Ca2In3GaTe8 (Pm)
functional: GGA-PBEsol
shear modulus (Hill average): 14.53 GPa
Young's modulus (Hill average): 37.28 GPa
Poisson's ratio (Hill average): 0.283
longitudinal speed of sound in a polycrystal: 2.934 km/s
transverse speed of sound in a polycrystal: 1.615 km/s

MgZr3N (Pmmm)
functional: PET-OMAD-S (machine-learned potential)
shear modulus (Hill average): 43.81 GPa
Young's modulus (Hill average): 113.8 GPa
Poisson's ratio (Hill average): 0.298
longitudinal speed of sound in a polycrystal: 5.213 km/s
transverse speed of sound in a polycrystal: 2.794 km/s
elastic Debye temperature: 351.5 K